Calculated properties

* amorphous HfO2 surface bearing 6.7 OH groups per nm², reaction O-H* + Ru(EtCp)2 → O-Ru(EtCp)* + EtCpH (Ru(EtCp)2 = bis(ethylcyclopentadienyl)ruthenium) at a full inhibitor layer of ethanol (bound by EtOH + OH* → C2H5O* + H2O; 5.9 per nm²), less one molecule per cell,, cell footprint 1.19 nm²: rev-vdW-DF2//r2SCAN+rVV10 (remark: not checked against measurements; an unconfirmed saddle; one patch of a glass that a learned potential made) transition-state energy (relative to the separated reactants) 1.88 eV, activation barrier (from the adsorbed state) 2.67 eV, shift of the transition-state energy by the inhibitor (inhibited less uninhibited surface, each at its best site) 1.07 eV
* amorphous hydrogenated silicon carbonitride (a-SiCN:H) containing 39 at.% hydrogen (Si36N22C28H54 model), reaction Si-C + HBr → Si-Br + H-C of one molecule with one Si-C bond, representative scissile bond of 1.87 Å, attacked Si center bearing 1 N and 3 C, departing C bearing 2 H and 2 Si, angled 105°, 113° and 117° from that bond: rev-vdW-DF2 on r2SCAN+rVV10 geometries (remark: barely checked against measurements; the glass is a bond-switching model; other bonds change too; probably about 0.2 eV too low, to judge by coupled cluster on molecules; the highest of 2 saddles) transition-state energy (relative to the free gas and the empty glass) 1.89 eV, activation barrier (from the molecule's lowest state beside the bond) 2.33 eV
* clean (111) facet of Pt, reaction Ru(C6H6)(chd) → C12H13Ru* + H* (by C-H scission; Ru(C6H6)(chd) = (benzene)(1,3-cyclohexadiene)ruthenium), cell footprint 1.07 nm²: rev-vdW-DF2//r2SCAN+rVV10 (remark: r2SCAN+rVV10 missed its lab check on barriers; its electronic state is in doubt; the saddle may be that of another motion) transition-state energy (relative to the separated reactants) -0.82 eV
* clean (110) facet of W, reaction Mo(MeCp)(CO)2(NO) → Mo(MeCp)(CO)(NO)* + CO* (Mo(MeCp)(CO)2(NO) = dicarbonyl(methylcyclopentadienyl)(nitrosyl)molybdenum) at a full inhibitor layer of acetic acid (bound by AcOH → C2H3O2* + ½ H2; 7.4 per nm²), cell footprint 1.48 nm²: optB88-vdW//r2SCAN+rVV10 (remark: not checked against measurements; the inhibitors move aside, over an unknown barrier) transition-state energy (relative to the separated reactants) 1.44 eV, activation barrier (from the adsorbed state) 2.09 eV, shift of the transition-state energy by the inhibitor (inhibited less uninhibited surface, each at its best site) 7.01 eV
* model native oxide of Cu: Cu2O(100), bridging OH coverage 5.6 per nm², reaction [C6H6N]* + Ru(EtCp)2 → EtCp* + [C6H6N]Ru(EtCp) (Ru(EtCp)2 = bis(ethylcyclopentadienyl)ruthenium) at a full inhibitor layer of aniline (bound by aniline + OH* → C6H6N* + H2O; 4.2 per nm²), cell footprint 1.43 nm²: optB88-vdW//r2SCAN+rVV10 (remark: not checked against measurements; a surface atom is drawn up, over an unknown barrier; from a constrained structure, not a true saddle) transition-state energy (relative to the separated reactants) 4.35 eV, activation barrier (from the adsorbed state) 5.27 eV
* amorphous TiO2 surface bearing 4.1 OH groups per nm², reaction [C2H3O2]* + MoO2Cl2 → Cl* + [C2H3O2]MoO2Cl* at a full inhibitor layer of acetic acid (bound by AcOH + OH* → C2H3O2* + H2O; 4.1 per nm²), less one molecule per cell,, cell footprint 1.46 nm²: ωB97M-V//r2SCAN+rVV10 (remark: not checked against measurements; from a constrained structure, not a true saddle; one patch of a glass that a learned potential made) transition-state energy (relative to the separated reactants) -0.30 eV, activation barrier (from the adsorbed state) 0.68 eV
* amorphous Al2O3 with 7.2 OH per nm², reaction O-H* + MoO2Cl2 → O-MoO2Cl* + HCl at a full inhibitor layer of CF3C2H4SH (bound by CF3C2H4SH + OH* → C3H4SF3* + H2O; 2.7 per nm²), less one molecule per cell,, 1.11 nm² cell: r2SCAN+rVV10 (remark: not checked against measurements; from a constrained structure, not a true saddle; one patch of a glass that a learned potential made; the slab has a lower form) transition-state energy (relative to the separated reactants) -0.19 eV, activation barrier (from the adsorbed state) 1.20 eV
* clean (110) facet of Mo, reaction Hf(NMe2)4 → Hf(NMe2)3* + NMe2* (Hf(NMe2)4 = tetrakis(dimethylamido)hafnium) at a full inhibitor layer of butanethiol (bound by BuSH → C4H9S* + ½ H2; 5.9 per nm²), cell footprint 1.54 nm²: r2SCAN+rVV10 (remark: not checked against measurements; a surface atom is drawn up, over an unknown barrier; from a constrained structure, not a true saddle) transition-state energy (relative to the separated reactants) 6.86 eV, activation barrier (from the adsorbed state) 7.47 eV, shift of the transition-state energy by the inhibitor (inhibited less uninhibited surface, each at its best site) 10.06 eV
* clean (111) facet of Cu, reaction HfCl4 → HfCl3* + Cl* at a full inhibitor layer of benzotriazole (bound by benzotriazole → C6H4N3* + ½ H2; 4.7 per nm²), less one molecule per cell,, cell footprint 1.48 nm²: r2SCAN+rVV10 (remark: not checked against measurements; the inhibitors move aside, over an unknown barrier) transition-state energy (relative to the separated reactants) -0.43 eV, activation barrier (from the adsorbed state) 1.17 eV, shift of the transition-state energy by the inhibitor (inhibited less uninhibited surface, each at its best site) 0.68 eV, reaction energy (from the separated reactants to the adsorbed products) -0.40 eV
* amorphous SiO2 surface bearing 4.1 OH groups per nm², reaction O-H* + Hf(MeCp)2Me(OMe) → O-Hf(MeCp)2Me* + MeOH (Hf(MeCp)2Me(OMe) = methoxo(methyl)bis(methylcyclopentadienyl)hafnium) at a full inhibitor layer of butylphosphonic acid (bound by BuPO3H2 + OH* → PC4H10O3* + H2O; 3.4 per nm²), cell footprint 1.45 nm²: rev-vdW-DF2//r2SCAN+rVV10 (remark: not checked against measurements; a higher saddle may lie on the way; a spectator ligand has slipped on or left its metal; an unconfirmed saddle; one patch of a glass that a learned potential made; the slab has a lower form) transition-state energy (relative to the separated reactants) 2.59 eV, activation barrier (from the adsorbed state) 3.55 eV, shift of the transition-state energy by the inhibitor (inhibited less uninhibited surface, each at its best site) 3.32 eV
* bare C54 TiSi2(001) surface, reaction MoCp2H2 → MoH(C5H5)2* + H* (MoCp2H2 = bis(cyclopentadienyl)dihydridomolybdenum), cell footprint 1.57 nm²: rev-vdW-DF2//r2SCAN+rVV10 (remark: r2SCAN+rVV10 missed its lab check on barriers; a higher saddle may lie on the way; the slab has a lower form) transition-state energy (relative to the separated reactants) -1.74 eV
* amorphous SiN:H containing 20 at.% hydrogen (modeled as Si44N62H26), reaction Si-H + H2S → Si-SH + H2 of one molecule with one Si-H bond, one site selected for low final-state energy, d(Si–H) = 1.48 Å, attacked Si with 1 H and 3 N neighbors, leaving H with 1 Si: r2SCAN on r2SCAN+rVV10 geometries (remark: barely checked against measurements; the glass is a bond-switching model; probably about 0.2 eV too low, to judge by coupled cluster on molecules) transition-state energy (relative to the free gas and the empty glass) 1.67 eV, activation barrier (from the molecule's lowest state beside the bond) 2.03 eV
* bare Ru(0001), reaction [C2H5O]* + MoCl5 → Cl* + [C2H5O]MoCl4 at a full inhibitor layer of ethanol (bound by EtOH → C2H5O* + ½ H2; 5.7 per nm²), 1.57 nm² cell: r2SCAN+rVV10 (remark: not checked against measurements; a lower path may exist; from a constrained structure, not a true saddle; the products lie above the transition state; the top may be a constrained point on the way into the layer) transition-state energy (relative to the separated reactants) -0.97 eV
* bare TiN(100) surface, reaction [C4H9S]* + Hf(NMe2)4 → NMe2* + [C4H9S]Hf(NMe2)3 (Hf(NMe2)4 = tetrakis(dimethylamido)hafnium) at a full inhibitor layer of butanethiol (bound by BuSH → C4H9S* + ½ H2; 5.6 per nm²), less one molecule per cell,, cell footprint 1.78 nm²: optB88-vdW//r2SCAN+rVV10 (remark: not checked against measurements; from a constrained structure, not a true saddle; the reference layer relaxed to a lower form) transition-state energy (relative to the separated reactants) 2.67 eV
* hydrogenated amorphous silicon carbonitride (SiCN:H) with 21% H (modelled as Si46N32C26H28), reaction Si-H + NH3 → Si-NH2 + H2 of one molecule with one Si-H bond, at one 1.47 Å bond picked as typical, with the attacked Si bonded to 1 H, 2 N and 1 C, and the leaving H to 1 Si: r2SCAN on r2SCAN+rVV10 geometries (remark: barely checked against measurements; the glass is a bond-switching model; other bonds change too; this glass's gap and easiest reactions may be those of defects; probably about 0.2 eV too low, to judge by coupled cluster on molecules; the highest of 2 saddles) transition-state energy (relative to the free gas and the empty glass) 2.40 eV, activation barrier (from the molecule's lowest state beside the bond) 1.78 eV
* a-SiBCN (8 at.% H, Si28B24N54C8H10 supercell), reaction Si-C + NH3 → Si-NH2 + H-C of one molecule with one Si-C bond, site-averaged over 3 representative bonds: r2SCAN on r2SCAN+rVV10 geometries (remark: barely checked against measurements; the glass is a bond-switching model; this glass's gap and easiest reactions may be those of defects; probably about 0.2 eV too low, to judge by coupled cluster on molecules; many such bonds gave no path; at some sites the attacked bond doesn't fully break; the search may have missed a lower form; at some sites a higher saddle may lie on the way; at some sites the H passes by way of another atom) transition-state energy (relative to the free gas and the empty glass) 5.31 eV
* hydroxylated m-ZrO2(-111) surface (4.5 bridging OH/nm²), reaction O-[C6H11]* + Ru(EtCp)2 → O-Ru(EtCp)* + [C6H11]EtCp (Ru(EtCp)2 = bis(ethylcyclopentadienyl)ruthenium) at a full inhibitor layer of 3-hexyne (bound by hexyne + H* → C6H11*; 3.0 per nm²), less one molecule per cell,, cell footprint 1.33 nm²: rev-vdW-DF2//r2SCAN+rVV10 (remark: not checked against measurements; from a constrained structure, not a true saddle; the reference layer relaxed to a lower form) transition-state energy (relative to the separated reactants) 2.65 eV, activation barrier (from the adsorbed state) 3.28 eV
* SiO2 glass with six Si atoms per OH group (represented by Si36O75H6), reaction Si-O + H2O → Si-OH + H-O of one molecule with one Si-O bond, one typical bond, r = 1.62 Å, θ(Si–O–Si) = 131°, nearest neighbors of attacked Si: 4 O, of leaving O: 2 Si: r2SCAN+rVV10 (remark: barely checked against measurements; the glass is a bond-switching model; probably about 0.2 eV too low, to judge by coupled cluster on molecules) transition-state energy (relative to the free gas and the empty glass) 1.15 eV, activation barrier (from the molecule's lowest state beside the bond) 1.44 eV
* hydroxylated wurtzite ZnO(0001) (5.6 bridging OH/nm²), reaction SiMe3(NMe2) → SiMe3* + NMe2* (SiMe3(NMe2) = (dimethylamino)trimethylsilane), cell footprint 1.08 nm²: r2SCAN+rVV10 (remark: this method missed its lab check on barriers; the polar slab has an unscreened field; the saddle may be that of another motion) transition-state energy (relative to the separated reactants) -0.38 eV
* OSG (SiCOH) with two methyl groups per three Si atoms (modeled as Si27C18O45H54), reaction Si-CH3 + NH3 → Si-NH2 + CH4 of one molecule with one Si-CH3 bond, one bond selected for low ETS, r = 1.83 Å, θ(Si–C–X) = 110°/110°/113°, nearest neighbors of attacked Si: 3 O and 1 C, of leaving C: 3 H and 1 Si: rev-vdW-DF2 on r2SCAN+rVV10 geometries (remark: barely checked against measurements; the glass is a bond-switching model; probably about 0.2 eV too low, to judge by coupled cluster on molecules) transition-state energy (relative to the free gas and the empty glass) 1.77 eV, activation barrier (from the molecule's lowest state beside the bond) 1.37 eV
* amorphous Si3N4 with 4.3 NH2 and 4.3 NH per nm², reaction N-H* + Hf(NMe2)4 → N-Hf(NMe2)3* + HNMe2 (Hf(NMe2)4 = tetrakis(dimethylamido)hafnium) at a full inhibitor layer of butyltrihydroxysilane (bound by Si(nBu)(OH)3 + NH2* → SiC4H11O3* + NH3; 3.4 per nm²), 1.16 nm² cell: ωB97M-V//r2SCAN+rVV10 (remark: not checked against measurements; from a constrained structure, not a true saddle; its edge-sharing tetrahedra may be unusually reactive; one patch of a glass that a learned potential made; the slab has a lower form) transition-state energy (relative to the separated reactants) 5.69 eV, activation barrier (from the adsorbed state) 6.62 eV, shift of the transition-state energy by the inhibitor (inhibited less uninhibited surface, each at its best site) 6.68 eV
* amorphous-phase Si4O5N2, reaction Si-O + HF → Si-F + H-O of one molecule with one Si-O bond, one site picked for a low-lying TS, d(Si–O) = 1.64 Å, ∠Si–O–Si = 125°, attacked Si bound to 3 O + 1 N, leaving O to 2 Si: rev-vdW-DF2 on r2SCAN+rVV10 geometries (remark: barely checked against measurements; a learned potential made the glass; probably about 0.2 eV too low, to judge by coupled cluster on molecules; the attacked bond doesn't fully break) transition-state energy (relative to the free gas and the empty glass) 0.28 eV, activation barrier (from the molecule's lowest state beside the bond) 0.50 eV
* amorphous Si42C10O64 cell representing H-free SiOC with 9 at.% C, reaction Si-C + HF → Si-F + H-C of one molecule with one Si-C bond, local environment of one typical 1.89 Å bond: 3 O and 1 C around the attacked Si, 4 Si around the leaving C, whose remaining bonds make 107°, 114° and 117° with that bond: r2SCAN on r2SCAN+rVV10 geometries (remark: barely checked against measurements; the glass is a bond-switching model; probably about 0.2 eV too low, to judge by coupled cluster on molecules) transition-state energy (relative to the free gas and the empty glass) 2.05 eV, activation barrier (from the molecule's lowest state beside the bond) 2.31 eV
* amorphous-phase GeS2, reaction Ge-S + H2O → Ge-OH + H-S of one molecule with one Ge-S bond, one typical bond, r = 2.26 Å, θ(Ge–S–Ge) = 82°, nearest neighbors of attacked Ge: 4 S, of leaving S: 2 Ge: rev-vdW-DF2 on r2SCAN+rVV10 geometries (remark: barely checked against measurements; a learned potential made the glass; probably about 0.2 eV too low, to judge by coupled cluster on molecules) transition-state energy (relative to the free gas and the empty glass) 0.76 eV, activation barrier (from the molecule's lowest state beside the bond) 0.77 eV
* amorphous-phase Nb2O5, reaction Nb-O + H2O → Nb-OH + H-O of one molecule with one Nb-O bond, site-averaged over 3 representative bonds: rev-vdW-DF2 on r2SCAN+rVV10 geometries (remark: barely checked against measurements; a learned potential made the glass; probably about 0.2 eV too low, to judge by coupled cluster on molecules; the search is unsure in glasses with a metal; at some sites the attacked bond doesn't fully break) transition-state energy (relative to the free gas and the empty glass) 0.61 eV
* borophosphosilicate glass with three B and two P to 14 Si (modelled as Si28B6P4O75), reaction Si-O + NH3 → Si-NH2 + H-O of one molecule with one Si-O bond, at one 1.65 Å bond picked for a low product, with the attacked Si bonded to 4 O, and the leaving O to 1 P and 1 Si at an angle of 137° to the bond: PBE0-D3(BJ) on r2SCAN+rVV10 geometries (remark: barely checked against measurements; the glass is a bond-switching model; probably about 0.2 eV too low, to judge by coupled cluster on molecules) transition-state energy (relative to the free gas and the empty glass) 0.56 eV, activation barrier (from the molecule's lowest state beside the bond) 0.85 eV